Simulation summary

β-Si3N4(0001) with 6.0 Si-H and 6.0 NH per nm², one impact of a neutral 50 eV Ar atom, incident along the normal, on a line that passes 0.10 Å from H 0.6 Å above the top and 0.53 Å from N 0.2 Å below the top, slab at 0 K by r2SCAN+rVV10 on r2SCAN geometries (remark: not checked against measurements; a longer run might end differently; one trajectory, not a mean) => net energy change of the relaxed slab plus any departed species at rest, relative to the pristine slab and the free projectile 9.80 eV
clean Mo(110), one impact of a neutral 75 eV Ar atom, 0° incidence, aimed 0.1 Å from the midpoint of the widest opening between the uppermost atoms, line of flight 1.56 Å from a top-layer Mo atom and 1.72 Å from a second top-layer Mo atom, T_slab = 0 K by PBEsol on r2SCAN geometries (remark: not checked against measurements; an atom ended towards the impact's periodic image; a longer run might end differently; not converged with the k-mesh; one trajectory, not a mean) => net energy change of the relaxed slab plus any departed species at rest, relative to the pristine slab and the free projectile 3.04 eV
fluorinated m-HfO2(-111) (18.3 F/nm²), one impact of a neutral 25 eV Ne atom, normal incidence, impact parameter 1.14 Å to F (1.0 Å above the top) and 1.30 Å to Hf (0.5 Å below the top), slab at 0 K by RPBE on r2SCAN geometries (remark: not checked against measurements; one trajectory, not a mean) => residual energy change of the relaxed slab with the Ne and everything it emitted, at rest, versus the pristine slab and the isolated projectile 3.14 eV
α-quartz SiO2(0001) with 9.7 geminal silanols per nm², after 9.7 exchanges per nm² of OH for Cl, one impact of a neutral 25 eV Ar atom, incident along the normal, on a line that passes 1.93 Å from Cl 0.7 Å above the top and 0.54 Å from O 1.4 Å below the top, slab at 0 K by r2SCAN+rVV10 on r2SCAN geometries (remark: not checked against measurements; a longer run might end differently; one trajectory, not a mean; too near zero to tell its sign) => residual energy change of the relaxed slab with the Ar and everything it emitted, at rest, versus the pristine slab and the isolated projectile -0.08 eV